Simulation summary

- MnCoPtAl [F4̄3m]: MS0 volume 13.1 Å³/atom
- NaTlSe₂ [P6̄m2]: r2SCAN-L volume 29.6 Å³/atom
- Ti₆Cd₂Cu [Fmmm], uniaxial [010] strain of +0.75%: HSE06 hybrid DFT volume 17.4 Å³/atom
- TiMo₅ [P1̄]: r2SCAN meta-GGA volume 15.6 Å³/atom